{"formula": "Mg5Sc3", "sg": "#139", "case": "(100) slab, film thickness 7.5 Å", "xc": "r2SCAN", "density of electronic states g(E) within roughly 0.2 eV on either side of the Fermi level [states/eV per atom]": 1.102}